First-principles data

formula, symmetry, case, method, remark, result
rhombohedral UO2F2(0001) with a fcc Cu(111) overlayer, -, -, r²SCAN+rVV10 with HSE06 band edges, this method failed a lab check: a barrier's change between two metals on one substrate, electron barrier 0.856 eV; hole barrier 3.45 eV
Bi0.5La0.5ScO3/BaTiO3 on a (001) CaSnO3 substrate, -, -, a dielectric-dependent hybrid+SOC, this method failed a lab check: barrier for electrons, electron barrier from the first layer into the second -1.40 eV
Ga0.625Al0.375Sb/In0.625Al0.25Ga0.125Sb on a (001) AlSb substrate, -, -, HSE06+SOC, -, electron barrier from the first layer into the second -0.169 eV; hole barrier from the first layer into the second -0.191 eV; calculated first layer's gap 0.971 eV; calculated second layer's gap 0.611 eV
"Fm-3m CdF2(110) on P63mc GaN(11-20), fit 3", -, -, r²SCAN+rVV10 with HSE06 band edges, -, valence offset (film less substrate) -3.54 eV; conduction offset (film less substrate) -1.51 eV
"cubic PbSe(110)/cubic ZnGa2O4(110) heterojunction, coincidence cell 2", -, -, r²SCAN+rVV10 with HSE06 band edges, -, valence offset (film less substrate) 3.62 eV; conduction offset (film less substrate) -0.492 eV
In0.25Ga0.75As/Al0.9375Ga0.0625As0.75Sb0.25 on GaAs(001), -, -, HSE06+SOC, -, electron barrier from the first layer into the second 0.307 eV; hole barrier from the first layer into the second 0.152 eV; calculated first layer's gap 0.950 eV; calculated second layer's gap 1.41 eV
film of hexagonal Ru(0001) on X1-La2SiO5(010), -, -, r²SCAN+rVV10, -, shortest distance across 2.16 Å; interface dipole 1.72 eV
MoSe2 on PtSTe, -, -, r²SCAN+rVV10 with HSE06 band edges, this method failed a lab check: barrier for holes, hole barrier from the lower sheet into the upper 0.597 eV
cubic SrO(100)/cubic GaSb(110) heterojunction, -, -, r²SCAN+rVV10 with HSE06 band edges, -, valence offset (film less substrate) -2.21 eV; conduction offset (film less substrate) 1.95 eV
In0.3125Al0.6875As0.375P0.625/GaP0.1875As0.8125 on a (001) GaAs substrate, -, -, HSE06+SOC, -, electron barrier from the first layer into the second 0.00857 eV; hole barrier from the first layer into the second -0.575 eV; calculated first layer's gap 2.03 eV; calculated second layer's gap 1.46 eV
NiAgBi2 intermetallic, "P-3m1, no. 164", -, DFT-r2SCAN, -, density 10.75 g/cm³; energy above competing phases 46 meV/atom; cohesive energy 2.98 eV/atom; states at Fermi level 0.36 per eV per atom
Mo(110)–BaO(001) interface, -, -, r²SCAN+rVV10 with HSE06 band edges, -, electron barrier 0.591 eV
BaSnO3/BaTi0.5Hf0.5O3 on a (001) BaSnO3 substrate, -, -, a dielectric-dependent hybrid+SOC, -, hole barrier from the first layer into the second -0.449 eV; calculated first layer's gap 3.03 eV; calculated second layer's gap 4.13 eV
Al0.125In0.875As/ZnTe on a (110) ZnTe substrate, -, -, HSE06+SOC, -, hole barrier from the first layer into the second 0.0893 eV; calculated first layer's gap 0.455 eV; calculated second layer's gap 1.99 eV
Im-3m Ta(110) on F-43m SiGe(110), -, -, r²SCAN+rVV10, -, shortest distance across 2.50 Å; interface dipole 0.257 eV
Pbam Y4C5(010) on F-43m InP(110), -, -, r²SCAN+rVV10, -, shortest distance across 2.37 Å; interface dipole -1.38 eV
WTeSe/WSSe heterobilayer, -, -, HSE06 with r²SCAN's spin-orbit shift, -, calculated lower sheet's gap 1.90 eV; calculated upper sheet's gap 1.49 eV
"film of fcc Au(110) on rhombohedral RbErS2(10-14), coincidence cell 3", -, -, r²SCAN+rVV10, this method failed a lab check: work of separation, work of separation 0.879 J/m²
"P-3m1 Ti2O(0001) on P63/mmc Ru(0001), fit 4", -, -, r²SCAN+rVV10, -, work of separation 5.64 J/m²; shortest distance across 2.35 Å; contact potential -0.595 eV
In0.125Ga0.875N/In0.3125Al0.6875N on GaN(10−10), -, -, HSE06+SOC, this method failed a lab check: barrier for holes, hole barrier from the first layer into the second 0.111 eV
Ca/AlP(001) metal-semiconductor junction, -, -, DFT-r2SCAN, -, interface energy -1.77 J/m²
a-HfO2–Hf3Mg interface, -, -, DFT-r2SCAN, a learned potential made the glass; this method failed a lab check: effective work function on HfO₂, effective work function 3.39 eV
film of trigonal Ti6O(10-10) on monoclinic ZnWO4(010), -, -, r²SCAN+rVV10, this method failed a lab check: work of separation, work of separation 3.21 J/m²
Mg2AsN3, "Cmc21, no. 36", (100) face, "HSE06, as a correction to r²SCAN", -, ionisation energy by HSE06 5.12 eV; electron affinity by HSE06 1.02 eV